{"formula": "bare Mo(110) slab", "case": "surface Mo atom (bonded to 10 Mo, and to Cl of the adsorbate; level with the adsorbate-free surface's top heavy atom; one of 6 alike) beside the adsorbed product of the step MoCl5 → MoCl4* + Cl*, coverage 0.89 per nm²", "xc": "r2SCAN ΔSCF on r2SCAN+rVV10 geometries", "remark": "its lab check passed, but had no case like this; the product may have lower forms", "Mo 3d5/2 core-level binding energy (CLBE, Fermi-level reference, aligned to one measured peak) [eV]": 227.72, "ΔBE(Mo 3d5/2) vs. the substrate peak [eV]": -0.18, "initial-state Mo 3d5/2 chemical shift referenced to the substrate signal [eV]": -0.04, "final-state component of the Mo 3d5/2 CLS (referenced to the substrate line) [eV]": -0.14}